LDA (VWN) run on ordered Mg0.5Zn0.5O [No. 166] finished: directional harmonic mean hole mass ⟨1/mh*⟩⁻¹ = 1.093 m_e
GGA-PBEsol run on hexagonal MoSi2, +1.2% (0001) biaxial strain finished: unit-cell edge length a = 4.635 Å, lattice parameter c = 6.529 Å, ρ = 6.239 g/cm3, mean nearest-neighbour distance = 2.549 Å, minimum first-shell distance around Si = 2.544 Å, longest Si–neighbour distance in the first coordination sphere = 2.697 Å; vs experimental value: unstrained MoSi2 (C40, hexagonal, P6222): density = 6.29 g/cm³ (X-ray); unstrained MoSi2 (CrSi2 type (C40), high-temperature, P6222): a = 4.642 Å